{"formula": "Ti2InN", "sg": "R3m", "xc": "AM05", "mean atomic volume [Å3/atom]": 14.1}
{"formula": "KLaSrF6", "sg": "P3", "xc": "DFT-r2SCAN", "remark": "doubtful", "mean atomic volume [Å3/atom]": 15.2}
{"formula": "Zn2GeSiN4", "sg": "Pm", "xc": "DFT-r2SCAN", "mean atomic volume [Å3/atom]": 11.0}
{"formula": "MgCd2AsClI2", "sg": "Pm", "xc": "AM05", "mean atomic volume [Å3/atom]": 35.1}
{"formula": "MgAgSeSO6", "sg": "Cm", "xc": "DFT-PBEsol", "mean atomic volume [Å3/atom]": 14.2}
{"formula": "CaGa3", "sg": "Pm-3m", "xc": "DFT-r2SCAN", "mean atomic volume [Å3/atom]": 19.8}
{"formula": "CaRuPtSi2", "sg": "I-4m2", "xc": "MACE-MPA-0 (machine-learned potential)", "mean atomic volume [Å3/atom]": 17.1}
{"formula": "YRh3Al2", "sg": "P6/mmm", "xc": "DFT (LDA)", "mean atomic volume [Å3/atom]": 16.1}
{"formula": "Ta7Ir", "sg": "I4/mmm", "xc": "DFT-r2SCAN", "mean atomic volume [Å3/atom]": 17.3}
{"formula": "F", "sg": "Fmmm", "case": "at p = 3 GPa", "xc": "rVV10", "remark": "doubtful: two programs disagree under rVV10", "mean atomic volume [Å3/atom]": 11.9}
{"formula": "SrSb2", "sg": "P21/m", "xc": "DFT-PBEsol", "mean atomic volume [Å3/atom]": 30.4}
{"formula": "MnGaSi", "sg": "I4/mmm", "xc": "DFT-r2SCAN", "mean atomic volume [Å3/atom]": 13.2}
{"formula": "Tl3Ga3SSe5", "sg": "Cm", "xc": "rVV10", "mean atomic volume [Å3/atom]": 28.6}
{"formula": "VCr3B2", "sg": "Fmm2", "xc": "DFT (LDA)", "mean atomic volume [Å3/atom]": 9.1}
{"formula": "TbAgTe2", "sg": "P-421m", "case": "at 1.5 GPa", "xc": "PET-OMat-S (machine-learned potential)", "mean atomic volume [Å3/atom]": 29.0}
{"formula": "FePt2Ni", "sg": "P4/mmm", "xc": "EAM (force field)", "mean atomic volume [Å3/atom]": 12.7}